r2SCAN meta-GGA predicts that an O vacancy in the interfacial region of orthorhombic HfO2(100) on amorphous SiO2 (5.0 Å into the amorphous SiO2 from interface 1, total charge 0, reaction: Si-Si + H2O → Si-OH + H-Si) (remark: one path at one site in one model; may include a change elsewhere in the stack; not checked against measurements) has a saddle-point energy relative to the neutral site and H2O at infinite separation of 0.92 eV.
RPBE predicts that a normal As-As bond close to the interface between Al2O3 and the As-terminated GaAs(001) surface (1.5 Å into the GaAs from interface 2, the lower As-terminated (001) face of GaAs against Al2O3, total charge 0, reaction: As-As + H2O → As-OH + H-As) (remark: one path at one site in one model; may include a change elsewhere in the stack; more than one step, with one saddle converged; not checked against measurements) has a saddle-point energy relative to the neutral site and H2O at infinite separation of 2.10 eV.